Crystal  System  Functional  Remark  Nuclear quadrupole coupling constant C_Q of ⁷¹Ga [MHz]  Asymmetry parameter of the nuclear quadrupole interaction
amorphous InGaZnO4 with a low mass density of 5.53 g cm⁻³  Ga atom (bonded to 4 O; 3.50 Å from the defect) at an O vacancy holding one H (charge +1; as H on metal; the missing O was bonded to 1 In, 1 Ga and 2 Zn; nearest metals Ga at 1.9 Å, Zn at 2.0 Å, In at 2.3 Å, Zn at 2.6 Å and Ga at 3.5 Å)  r²SCAN  such values missed their lab check; a learned potential made the glass  12.4  0.57